{"formula": "triclinic CdMg3Zn2O6", "sg": "P1", "xc": "PBE+D3", "remark": "doubtful: it includes the strain energy of another functional's geometry", "mixing energy relative to CdZn5O6 and CdMg5O6 in the R3 structure [meV atom⁻¹]": -1.941}